According to PBEsol, wurtzite GaN with Zn on 25% of the cation sites and Ti on 25% of the cation sites (stress-free, one quasi-random Ga24Zn12Ti12N48 cell, single domain) (remark: not checked against measurements) has a piezoelectric constant e33 of 1.04 C/m², a piezoelectric constant e31 of -0.40 C/m², a piezoelectric constant e15 of -0.20 C/m² and a piezoelectric constant e31,f of a clamped film of -0.84 C/m².
According to HSE06 on r2SCAN+rVV10 geometries, rock-salt MgO with 5 Be for Mg in 16 formula units (lowest arrangement found, stress-free) (remark: not checked against measurements; the rock-salt cell is probably only metastable) has an energy relative to 0.687 rock-salt MgO + 0.313 wurtzite BeO of 316.2 meV per formula unit.
According to r2SCAN+rVV10, the reaction H(surface) + HF(g) → F(surface) + H2(g) on silicon (100)-(2×1) with a single hydrogen on each dimer atom, after 3.4 H per nm² are replaced by fluorine (1.18 nm² surface cell) (remark: this method missed its lab check on metals) has a mean reaction energy (from zero up to this coverage) of -1.01 eV and a mean reaction energy (from 1.7 per nm² up to this coverage) of -1.00 eV.
At the r²SCAN level, a Zn atom (bonded to 4 O; to 5 O without the defect; 2.62 Å from the defect) at interstitial H (charge -1; as H on metal; nearest metals Zn at 1.7 Å, Zn at 1.9 Å, In at 2.5 Å, Zn at 2.6 Å and Zn at 2.7 Å) in amorphous In-Zn mixed oxide with a molar In-to-Zn ratio of 1:5 (remark: such values missed their lab check; a learned potential made the glass; usually not the lowest form at this charge) shows a quadrupole coupling C_Q of ⁶⁷Zn of -11.4 MHz and a field-gradient asymmetry η of 0.86.